Simulation summary

the gas-phase dissociation CoO(OH)2⁺ (rearranged) → CoO(OH)⁺ + OH by ωB97M-V//ωB97X-D3(BJ) (remark: not checked against measurements; unsure, as CCSD(T) disagrees; spin-contaminated; a ground state's spin is unsure) => 0 K dissociation energy 3.09 eV
diamond cubic Si (space group Fd-3m), Au on Si's site next to interstitial H, net spin 2 μB at charge 0 and 1 μB at charge -1 by DD-r2SCAN (remark: the spin is unsure; one vibration describes it poorly; such values missed their lab check) => HR factor, q = 0, starting at the q = -1 geometry 7.7, effective mode energy in charge state 0, one-dimensional 0/-1 configuration coordinate 23 meV, HR factor, q = -1, starting at the q = 0 geometry 10, effective mode energy in charge state -1, one-dimensional 0/-1 configuration coordinate 16 meV, 0 K emission peak width (FWHM) for capture of a CBM electron by the 0 charge state 0.06 eV, emission FWHM at 0 K for hole capture in charge state -1 0.06 eV
α-cristobalite SiO2(101) with 4.9 single silanols per nm², reaction O-H* + SiH3(NSi2H6) → O-SiH2(NSi2H6)* + H2 (first ligand exchange), 1.63 nm² cell by RPBE//r2SCAN+rVV10 (remark: r2SCAN+rVV10 missed its lab check on barriers; includes a rearrangement after desorption) => overall barrier for reaction and desorption, taken as the largest uphill energy difference from any earlier to any later state 1.88 eV
wurtzite zinc(II) oxide (space group P6₃mc), O self-interstitial, charge +1, spin 1/2, about C1 symmetry, nucleus: O with 4 Zn at 1.93 to 1.99 Å, 2.7 Å from the atom with the most spin by DD-PBE0 on HSE06 geometries => ¹⁷O A_iso -3.39 MHz, axial component of the ¹⁷O hyperfine tensor, (A∥ − A_iso)/2 -2.84 MHz, nuclear quadrupole coupling constant of ¹⁷O -1.22 MHz, Voronoi spin population of the atom 0.015 electrons
gas-phase dissociative electron attachment e⁻ + Zr(MeCp)2 → Zr(MeCp)⁻ + MeCp by r2SCAN-D4//ωB97X-D3(BJ) (remark: not checked against measurements) => thermochemical threshold at 0 K 3.86 eV
cubic hafnium mononitride (space group Fm3̄m), F interstitial migration, at 1 bar F₂, assuming a dilute solution and no compound formation by PBEsol + harmonic transition-state theory on rescaled r2SCAN geometries and vibrations (remark: not checked against measurements) => log₁₀[Φ/(atoms m⁻¹ s⁻¹)] at 100 °C -16.5, log₁₀[Φ/(atoms m⁻¹ s⁻¹)] at 400 °C -1.2, log₁₀[Φ/(atoms m⁻¹ s⁻¹)] at 800 °C 6.0
clean Cu(100), reaction aniline → NHPh* + H* (by N-H scission), surface cell area 1.01 nm², p = 10 Pa by transition-state theory on optB88-vdW//r2SCAN+rVV10 (remark: r2SCAN+rVV10 missed its lab check on sticking probabilities; assumes that the H is carried off) => log10 of the net turnover frequency in s⁻¹ at 150 °C, neglecting competing reactions -2.2, log10 of the net turnover frequency in s⁻¹ at 250 °C, neglecting competing reactions -1.9, log10 of the net turnover frequency in s⁻¹ at 350 °C, neglecting competing reactions -1.7, log10 of the net turnover frequency in s⁻¹ at 450 °C, neglecting competing reactions -1.5
one Ir atom on free-standing monolayer h-BN with a single B vacancy, at 2% biaxial tension by RPBE on r2SCAN+rVV10 geometries (remark: the same calculation in r2SCAN+rVV10 missed its lab check) => E_sheet + E_free atom − E_sheet+atom at the most stable site 8.49 eV, transition-state energy for penetration relative to the free atom -6.58 eV, energy at the global minimum site vs. adatom on the pristine sheet -8.13 eV, energy at the through-sheet saddle point with respect to an adatom on the defect-free sheet -6.22 eV
gaseous RhCl(CO), name: carbonylchlororhodium by binary-encounter-Bethe (BEB) theory on Hartree-Fock orbitals with an ωB97M-V threshold (remark: not checked against measurements; Hartree-Fock's electronic state may differ from DFT's; a ground state's spin is unsure) => 10 eV total electron ionisation (EI) cross-section 0.0418 Å², 12 eV total electron ionisation (EI) cross-section 0.560 Å², 15 eV total electron ionisation (EI) cross-section 1.84 Å², 20 eV total electron ionisation (EI) cross-section 4.03 Å², 30 eV total electron ionisation (EI) cross-section 7.28 Å², 50 eV total electron ionisation (EI) cross-section 10.0 Å²
the reactant complex of the gas-phase oxygen transfer RhCl(PF3) + N2O → RhOCl(PF3) + N2, triplet by PBE0-D3(BJ)//ωB97X-D3(BJ) (remark: not checked against measurements) => enthalpy change from the free reactants at 298 K -24.4 kJ mol⁻¹
single Co adatom on Ru(0001) covered by one pseudomorphic W layer by transition-state theory on r2SCAN+rVV10 (remark: not checked against measurements; functionals disagree on its spin; the added element's arrangement is assumed; only a scale, as the barrier is under 3 kT) => single-path hopping rate in the most favorable direction at 250 °C 2.2e+11 s⁻¹, single-path hopping rate in the most favorable direction at 400 °C 3.9e+11 s⁻¹
OH⁻ loss from SnH(OH)₃⁻ to form SnH(OH)₂ in the gas phase by ωB97M-V//ωB97X-D3(BJ) (remark: not checked against measurements) => 0 K dissociation energy 2.78 eV
encounter complex in the gas-phase addition reaction of MoO₂Cl₂ with NH₃ yielding MoO(NH₂)(OH)Cl₂, calculated as a singlet by ωB97X-D3(BJ) => S − ΣS(free reactants) at 298 K, 1 bar -143.4 J/(mol K), sum of Hirshfeld atomic charges Σq over the fragment from reactant 1 -0.27 e
Mg substituting for Ru at the Σ3 (112)[11̄0] symmetric tilt grain boundary in RuAl with the CsCl structure, 1 solute atom per 0.87 nm² by RPBE (remark: not checked against measurements) => impurity segregation energy at the most favourable site with respect to a substitutional lattice site in bulk RuAl (negative = exothermic) -0.43 eV
gas-phase reaction ZrCp2Me2 + HF → ZrCp2MeF + CH4 by ωB97M(2)//PBE0-D3(BJ) (remark: not checked against measurements; the reactants first form a complex; the barrier from the reactants' complex may be much higher) => enthalpy of activation at 298 K (one step, relative to separated reactants) -5.5 kJ mol⁻¹
acetylacetone (enol) adsorbed on bare monoclinic ZrO2(-111), molecular adsorption, coverage 0.75 nm⁻² by RPA@PBEsol//r2SCAN+rVV10 (remark: not checked against measurements; at best metastable, as a reacted form is lower in r2SCAN+rVV10) => adsorption energy E_ads (negative = exothermic) -1.63 eV
interstitial F in amorphous Ga-Zn-O with an Ga/Zn atomic ratio of 5/1, site of a twofold-coordinated fluoride anion at charge -1, F–Ga distances of 2.08 and 2.13 Å, Fermi energy at the conduction band edge, with respect to ½F₂ by HSE06 (relaxed in HSE06) (remark: a learned potential made the glass; not checked against measurements; one site in one model) => E^f (q = -1) -3.94 eV
an O vacancy near the interface of amorphous Al2O3 on amorphous InGaZn4O7, 6.7 Å into the amorphous InGaZn4O7 from interface 2, total charge 0, reaction: the O vacancy + H2 → 2 H on its cations by RPBE (remark: one path at one site in one model; the products have a lower arrangement; not checked against measurements) => energy of the final state with respect to the neutral site plus free H₂ 1.26 eV
monoclinic P21/c HfO₂ with Zr replacing 25% of the cations, the Zr filling neighbouring cation planes one after another, normal to the polar phase's c axis, Hf₂₄Zr₈O₆₄ cell at its equilibrium lattice parameters by r2SCAN+rVV10 => β angle 99.2 °, crystal volume per cation-sublattice site 34.44 Å³
CH₃CH(CH₃)NCH₂(ads) → CH₃CH(CH₃)NCH(ads) + H(ads) on the Ni(111) surface by harmonic transition-state theory on r2SCAN+rVV10//rev-vdW-DF2 (remark: the same calculation in rev-vdW-DF2 missed its lab check on barriers) => base-10 logarithm of the forward reaction rate constant in s⁻¹ at 200 °C 12.4, base-10 logarithm of the forward reaction rate constant in s⁻¹ at 300 °C 12.6, base-10 logarithm of the forward reaction rate constant in s⁻¹ at 400 °C 12.7, base-10 logarithm of the per-site reverse rate constant in s⁻¹ at 300 °C and unit coverages 7.3, log10 of the reaction probability per gas-surface collision at 300 °C 0.0
third TS of the aqueous In(OH)₂(H₂O)-PH₂ + HCl reaction (In-P bond-breaking pathway, cluster model of InP), 3 further explicit waters, etchant at 1 mol/L, its parts already together, a path on which the metal first binds the new group; at this point: In-P breaks by ωB97M-V/SMD//B3LYP-D4 => WBI(In–P_leaving) 0.10, intrinsic atomic orbital partial charge on the central indium atom 1.43 e, intrinsic atomic orbital (IAO) charge of the departing phosphorus 0.07 e
a-Si₃N₄ with 4.3 NH₂/nm² and 4.3 NH/nm², Co(CO)3(NO) adsorbed, simulation cell cross-section 1.16 nm² by r2SCAN+rVV10 (remark: one patch of a glass that a learned potential made; the reference surface relaxed to a lower form; the slab has a lower form) => shortest distance from the molecule's O to the surface's H 2.46 Å, net QTAIM (Bader) charge of the adsorbed species -0.03 e
adlayer of CH₃ on the Si termination of NiSi₂(111), cell cross-section 1.15 nm^2 by rev-vdW-DF2 (remark: not checked against measurements) => average adsorption energy per adsorbate at a coverage of 0.9 nm⁻² (negative if bound) -2.70 eV, average adsorption energy per adsorbate at a coverage of 3.5 nm⁻² (negative if bound) -2.63 eV, average adsorption energy per adsorbate at a coverage of 5.2 nm⁻² (negative if bound) -2.58 eV, average adsorption energy per adsorbate at a coverage of 7.8 nm⁻² (negative if bound) -2.54 eV
the reaction Al(CH3CH(CH2)CH3)Cl* → AlCl* + CH3CH(CH2)CH3* on Al/Ir-terminated IrAl(110) by optB88-vdW//rev-vdW-DF2 (remark: this method puts whole depositions too far uphill) => ΔEr (each adsorbed species calculated separately) -0.10 eV